Computed values

r²SCAN run on Ni2Si (space group Pnma), interstitial S, another low site, S next to 4 Ni and 2 Si, host Si displaced off the lattice sites, 1.04 Å from the nearest ideal Si site finished: lowest of the three local vibrational mode energies of S (host atoms fixed) = 40 meV, second-lowest of the three local vibrational mode energies of S (host atoms fixed) = 50 meV, highest vibrational mode energy ħω of S (host atoms fixed) = 57 meV